According to r2SCAN on HSE06 geometries, V(Al)-Ge(Al) in α-Al₂O₃ (space group R3̄c) (charge -1, spin 1/2, about C1 symmetry, nucleus: Al with 6 O at 1.83 to 1.96 Å, 1.87 Å from the atom with the most spin) (remark: the isotropic part lacks core polarization) has an isotropic ²⁷Al hyperfine coupling a of -22.7 MHz and an axial ²⁷Al hyperfine coupling b (A∥ = a + 2b) of 1.03 MHz. At the r2SCAN on HSE06 geometries level, V(Al)-C(N) in AlN (charge -1, spin 1/2, about Cs symmetry, nucleus: Al with 4 N at 1.86 to 1.89 Å, 1.89 Å from the atom with the most spin) (remark: this charge is never the stable one; the isotropic part lacks core polarization) shows an isotropic ²⁷Al hyperfine coupling a of -24.1 MHz and an axial ²⁷Al hyperfine coupling b (A∥ = a + 2b) of 0.99 MHz.